C on Si's site with added H near the interface of HfO2/SiO2 on Si0.75Ge0.25(001) strained to Si, 3.1 Å into the Si0.75Ge0.25 from interface 1, the upper (001) face of Si0.75Ge0.25 against SiO2
functional: HISS
remark: one site in one model; the same calculation in HSE06 missed its lab check
ε(0/-1) − E_VBM, Si0.75Ge0.25: 0.99 eV

Si DB backed by three O atoms near the Si(111)/SiO2 interface, 4.8 Å into the amorphous SiO2 from interface 2, total charge 0, reaction: Si• + H2 → Si-H + H
functional: RPBE + transition-state theory with a kT/h prefactor
remark: one path at one site in one model; the same calculation in HSE06 missed its lab check
common logarithm of the forward rate coefficient in s⁻¹, with zero-point correction, at 125 °C: 9.1
common logarithm of the forward rate coefficient in s⁻¹, with zero-point correction, at 400 °C: 10.9

gaseous RhCp(C4H6)⁻, doublet, anion of: (butadiene)(cyclopentadienyl)rhodium
functional: ωB97X-D3(BJ)
remark: the ion is at best metastable
Hirshfeld charge q(Rh): 0.25 e
Hirshfeld partial charge on the cyclopentadienyl (Cp) ligand: -0.58 e
Hirshfeld charge on the butadiene ligand: -0.67 e
unpaired spin population on rhodium from Hirshfeld analysis: 0.62
Hirshfeld spin density on the cyclopentadienyl ligand: 0.13
Hirshfeld spin population on the butadiene ligand: 0.25

orthorhombic K2Cu5Te5 (space group #63), crystal structure from r²SCAN, cell edges a, b, c in order of increasing length
functional: hybrid DFT (HSE06)
remark: without dispersion, so weakly bound layers or chains may lie too far apart
ballistic conductance per unit area across the (001) plane: 0.0503 ×10¹⁵ S/m²
ballistic conductance per unit area across the (100) plane: 0.275 ×10¹⁵ S/m²
ballistic conductance per unit area across the (010) plane: 0.0135 ×10¹⁵ S/m²
ballistic conductance per unit area across the (110) plane: 0.267 ×10¹⁵ S/m²
ballistic conductance per unit area across the (101) plane: 0.269 ×10¹⁵ S/m²
ballistic conductance per unit area across the (011) plane: 0.0356 ×10¹⁵ S/m²

Ru(acac)2(CO)2 adsorbed on Ru(0001) precovered with 15.7 Si per nm², 1.59 nm² cell, acac: acetylacetonate
functional: rev-vdW-DF2
remark: this method missed its lab check on clean surfaces; the search may have missed a lower arrangement of the layer
binding energy to the surface (negative if bound): -0.86 eV

beta-MoB (space group #63), r2SCAN-optimized geometry with lattice parameters c < a < b
functional: hybrid DFT (HSE06)
average carrier speed at the Fermi level: 7.99 ×10⁵ m/s

Yb-substituted polar orthorhombic ZrO2 with Yb on 18.8% of cation sites and 4.69% of the O sites vacant to compensate it, at zero stress, single quasirandom Zr26Yb6O61 supercell without domain walls, tensor axes: 1 long axis, 3 along P (P = 0 in fluorite)
functional: DFT-PBEsol
remark: not checked against measurements; the polar phase is strongly distorted
31 component of the piezoelectric stress tensor e: 0.83 C/m²
32 component of the piezoelectric stress tensor e: -0.63 C/m²
15 component of the piezoelectric stress tensor e: 0.23 C/m²
24 component of the piezoelectric stress tensor e: 0.59 C/m²

non-crystalline InGaZnO4, O atom (bonded to 2 In and 1 Ga; 3.50 Å from the defect) at interstitial H (charge -1; as a hydroxyl; nearest metals Ga at 2.4 Å, Ga at 2.4 Å, Zn at 2.6 Å, Zn at 3.1 Å and Zn at 3.1 Å)
functional: DFT (r2SCAN)
remark: not checked against measurements; a learned potential made the glass; metals trap two of the electrons, and in HSE06 such forms are almost never as stable as charge +1; includes a lasting rearrangement of the glass; without the cell's charged background, about 0.2 eV higher per unit of positive charge; with the core hole its sign may differ
initial-state contribution to the O 1s binding energy shift from the average over O atoms in the defect-free film: -0.25 eV
initial-state O 1s core-level binding energy shift relative to the same atom in the defect-free structure: -0.42 eV

ZnI2(a) → ZnI(a) + I(a) on the Mo(110) facet
functional: rev-vdW-DF2
remark: this method missed its lab check; the barrier may be far too high, as the path may not begin at the reactant's lowest pose; the path may not begin at the reactant's pose; no saddle, as the path falls straight to the products
apparent barrier along the proposed path, referenced to the gas-phase reactant: -2.97 eV

hexagonal TiB2 (space group #191), H_i diffusion
functional: DFT (r2SCAN)
remark: not checked against measurements
diffusion barrier in the (001) plane without zero-point correction: 0.53 eV
zero-point-corrected activation energy for migration in the (001) plane: 0.50 eV

bare (110) face of RuAl, surface Ru atom (bonded to 6 Al and 4 Ru, and to C of the adsorbate; 0.1 Å above the adsorbate-free surface's top heavy atom; one of 2 alike) beside reacted ZnMe2 (split into CH3Zn (on Ru) and CH3 (on Al and Ru)), adsorption density 1.00 nm⁻²
functional: PBEsol ΔSCF on r2SCAN+rVV10 geometries
remark: its lab check passed, but had no case like this; its calibration, in a metal, may not carry over; other products may be lower
Ru 3d5/2 binding energy (referenced to the Fermi level, calibrated to one measured line): 278.78 eV

O vacancy near the nitrided SiO2/4H-SiC interface (polar faces), in amorphous SiO2, 1.5 Å from interface 2 (nitrided SiO2 on C-face 4H-SiC(000-1)), site bonded to 2 Si
functional: hybrid DFT (HSE06)
remark: one site in one model; this method missed its lab check
thermodynamic charge-state transition energy (+2/0) measured from the valence band top of 4H-SiC: 0.62 eV
thermodynamic charge-transition level ε(+2/0) below the conduction-band minimum of 4H-SiC: 2.51 eV
(+2/0) charge transition level above the VBM of amorphous SiO2: 2.90 eV
thermodynamic transition level (+2/0), energy below the conduction band minimum of amorphous SiO2: 4.57 eV